{"formula": "wurtzite ZnO", "case": "complex formed by S replacing O and a Zn monovacancy, charge +1, spin 1/2, about C1 symmetry, nucleus: Zn with 3 O at 1.95 to 1.96 Å and 1 S at 2.42 Å, 2.42 Å from the atom with the most spin", "xc": "r²SCAN on HSE06 geometries", "⁶⁷Zn electric quadrupole coupling e²qQ/h [MHz]": 23.2, "N↑ − N↓ in the atom's Voronoi cell [electrons]": 0.009}
{"formula": "4H-SiC", "case": "complex formed by As replacing Si and Ti replacing Si, 4H polytype, charge 0, spin 1/2, on the hexagonal site of Si and the quasi-cubic site of Si, about Cs symmetry, nucleus: Si with 4 C at 1.83 to 1.90 Å, 3.11 Å from the atom with the most spin, mean of 2 alike", "xc": "hybrid DFT (HSE06)", "remark": "rough, as it's sensitive to the k-mesh; the isotropic part lacks core polarization", "²⁹Si A-tensor principal component of least magnitude [MHz]": -19.9, "²⁹Si principal hyperfine coupling constant (intermediate in magnitude) [MHz]": -20.5, "largest-magnitude principal component of A(²⁹Si) [MHz]": -23.7}
{"formula": "gas-phase ligand exchange CuI + Al(N(CH3)2)3 → Cu(N(CH3)2) + Al(N(CH3)2)2I", "xc": "collision-limit rate theory on r²SCAN-D4//ωB97X-D3(BJ)", "remark": "not checked against measurements; no saddle was found, and the real rate may be far lower; the pair may be trapped as a complex", "log10 of an upper limit on the rate constant (cm³ molecule⁻¹ s⁻¹) at 100 °C in the high-pressure limit": -22.1, "log10 of an upper limit on the rate constant (cm³ molecule⁻¹ s⁻¹) at 200 °C in the high-pressure limit": -19.0, "log10 of an upper limit on the rate constant (cm³ molecule⁻¹ s⁻¹) at 300 °C in the high-pressure limit": -17.0, "log10 of an upper limit on the rate constant (cm³ molecule⁻¹ s⁻¹) at 400 °C in the high-pressure limit": -15.6}
{"formula": "hydroxylated monoclinic-phase ZrO2(-111) slab with 2.3 on-top OH, 2.3 bridging OH and 2.3 H2O per nm²", "case": "reaction O-H* + Ta(NMe2)5 → O-Ta(NMe2)4* + HNMe2 (first ligand exchange), 1.33 nm² cell", "xc": "rev-vdW-DF2//r²SCAN+rVV10", "remark": "r2SCAN+rVV10 missed its lab check on barriers; the path ends above the lowest product, and the step's own rise may be far lower", "overall reaction barrier, maximum energy rise from any state to a subsequent state, including product desorption [eV]": 0.54}
{"formula": "atomic phosphorus incorporated interstitially just below the Si-terminated (011) facet of PtSi", "case": "axes b < a < c, 1.3 P atoms/nm², most stable site 2.37 to 4.73 Å deep", "xc": "rev-vdW-DF2", "remark": "metastable, as a structure with a displaced host atom lies lower", "smallest of the three phosphorus vibration frequencies in the rigid-lattice approximation [cm⁻¹]": 321, "intermediate frequency among the three frozen-host vibrational modes of the phosphorus atom [cm⁻¹]": 346, "highest of the three P normal-mode frequencies in a rigid host [cm⁻¹]": 420}
{"formula": "amorphous indium-gallium oxide (2:1 In:Ga)", "case": "In atom (bonded to 6 O; 3.62 Å from the defect) at an O vacancy holding two H (charge 0; as two H on metals; the missing O was bonded to 1 In and 2 Ga; nearest metals Ga at 2.0 Å, Ga at 2.1 Å, In at 2.4 Å, In at 2.9 Å and Ga at 3.6 Å)", "xc": "LAK on r²SCAN geometries", "remark": "such values missed their lab check, which had only other elements; a learned potential made the glass; the sign means little, as η is near 1", "QCC C_Q for In-115 [MHz]": -232}
{"formula": "amorphous 2:1:3 indium-gallium-zinc oxide", "case": "Zn atom (bonded to 5 O; to 4 O without the defect; 3.81 Å from the defect) at an O vacancy holding one H (charge +1; as H on metal; the missing O was bonded to 1 In and 2 Zn; nearest metals Zn at 1.8 Å, In at 2.0 Å, Zn at 2.6 Å, Zn at 3.4 Å and Zn at 3.4 Å)", "xc": "HSE06 on r²SCAN geometries", "remark": "such values missed their lab check; a learned potential made the glass", "⁶⁷Zn quadrupolar coupling constant C_Q [MHz]": 21.6}
{"formula": "gaseous Bi(OMe)2", "case": "name: dimethoxobismuth", "xc": "binary-encounter-Bethe (BEB) theory on G0W0 levels//ωB97X-D3(BJ)", "remark": "not checked against measurements", "total EI cross section (8 eV) [Å²]": 0.0401, "total EI cross section (10 eV) [Å²]": 0.379, "total EI cross section (12 eV) [Å²]": 1.24, "total EI cross section (15 eV) [Å²]": 2.76, "total EI cross section (20 eV) [Å²]": 5.92, "total EI cross section (30 eV) [Å²]": 10.4}